DFT results

N2 adsorbed on a Rh(111) slab already carrying 2.5 Me-amd per nm², 1.57 nm² cell, Me-amd: N,N'-dimethylacetamidinate
functional: r2SCAN+rVV10//rev-vdW-DF2
remark: the same calculation in rev-vdW-DF2 missed its lab check on clean surfaces; the slab's lower magnetic state isn't used; the clean surface's cell may differ in width
shift in adsorption energy vs. the clean surface (positive if weaker): -0.05 eV

N2H4 adsorbed on Ru(10-15) precovered with 1.8 PhEt per nm², 1.69 nm² cell, PhEt: ethylbenzene
functional: r2SCAN+rVV10//rev-vdW-DF2
remark: the same calculation in rev-vdW-DF2 missed its lab check on clean surfaces; the clean surface's cell may differ in width
shift in adsorption energy vs. the clean surface (positive if weaker): 0.70 eV